First-principles data

With ωB97M-V//ωB97X-D3(BJ), we obtain for the gas-phase dissociation GaH(OtBu)⁻ → GaH + OtBu⁻ (remark: not checked against measurements) a dissociation energy at 0 K of 2.11 eV.